DFT (r2SCAN) gives Hf₄CN₃ (101̄0) in P3̄m1, no. 164 (13.6 Å film) a surface energy per unit area of 2.4 J/m2.

PET-OMat-S (machine-learned potential) gives Pb₂SSe (001) in I4₁/amd, no. 141 (9.0 Å film) a surface energy per unit area of 0.2 J/m2.

HSE06@PBE predicts that Cs₂AgAuBr₂Cl₄ in Fmmm, no. 69 has a computed E_gap of 1.4 eV.

DFT-PBEsol predicts that the (100) surface of K2PtH4 in P42/mnm (5.6 Å film) has a VBM depth below vacuum of 4.8 eV.